Calculated properties

perovskite-type SrZrO3 with 2 Gd and 1 vacancy, both on the Sr sublattice, per 8 formula units, lowest in energy of the configurations tested, no applied stress, space group Pm, referred to pseudocubic axes a ≤ b ≤ c by PBEsol on r2SCAN+rVV10 geometries (remark: this method missed its lab check) -> aa component of the electronic dielectric tensor 4.63, high-frequency dielectric constant along b 4.67, optical-frequency dielectric constant for E ∥ c 4.76
Ruddlesden-Popper Sr5Ti4O13 supercell (2 f.u.) containing 1 Al and 1 Nb on the Ti sublattice, minimum-energy arrangement found, unstressed, space group C2, Ruddlesden-Popper parent axes a ≤ b by LDA (remark: the same calculation in PBEsol on the r2SCAN+rVV10 structure missed its lab check) -> aa component of the electronic dielectric tensor 5.51, high-frequency dielectric constant along b 5.51, optical-frequency dielectric constant for E ∥ c 5.29
Ruddlesden-Popper Sr5Ti4O13 with 4 Ba for Sr in 2 formula units, lowest arrangement found, stress-free, space group Fmm2, the ideal Ruddlesden-Popper cell's axes a ≤ b by GGA-PBEsol (remark: the same calculation in PBEsol on the r2SCAN+rVV10 structure missed its lab check) -> aa component of the electronic dielectric tensor 5.86, high-frequency dielectric constant along b 5.86, optical-frequency dielectric constant for E ∥ c 5.74
8-formula-unit SrTiO3 perovskite supercell with 4 Ca substituted for Sr and 4 Zr for Ti, single SQS, zero stress, space group P1, pseudocubic axes with a ≤ b ≤ c by LDA (remark: the same calculation in PBEsol on the r2SCAN+rVV10 structure missed its lab check) -> aa component of the electronic dielectric tensor 5.31, high-frequency dielectric constant along b 5.26, optical-frequency dielectric constant for E ∥ c 5.26
GdScO3 perovskite, (111) epitaxial film at a biaxial misfit strain of -2%, P21/c phase, pseudocubic axes chosen so that a ≤ b ≤ c by GGA-PBEsol (remark: the same calculation in PBEsol on the r2SCAN+rVV10 structure missed its lab check) -> aa component of the electronic dielectric tensor 4.67, high-frequency dielectric constant along b 4.95, optical-frequency dielectric constant for E ∥ c 4.95
rock-salt MgO supercell with 8 of its 16 Mg atoms replaced by Cd, single SQS, zero stress, space group P1, pseudocubic axes with a ≤ b ≤ c by PBEsol on r2SCAN+rVV10 geometries (remark: this method missed its lab check) -> aa component of the electronic dielectric tensor 4.81, high-frequency dielectric constant along b 4.81, optical-frequency dielectric constant for E ∥ c 4.81
anatase TiO2 supercell of 12 formula units containing 4 V substituted for Ti and 1 Ti vacancy, lowest in energy of the arrangements tried, cell shape and volume relaxed, space group P1, parent anatase cell axes with a ≤ b by PBEsol on r2SCAN+rVV10 geometries (remark: this method missed its lab check) -> aa component of the electronic dielectric tensor 6.93, high-frequency dielectric constant along b 6.76, optical-frequency dielectric constant for E ∥ c 6.27
perovskite superlattice with SrZrO3 and BaZrO3 layered parallel to the (111) plane, 3/1 cation-plane stacking, zero stress, P21 symmetry, pseudocubic a ≤ b ≤ c by LDA (remark: the same calculation in PBEsol on the r2SCAN+rVV10 structure missed its lab check) -> aa component of the electronic dielectric tensor 4.72, high-frequency dielectric constant along b 4.75, optical-frequency dielectric constant for E ∥ c 4.75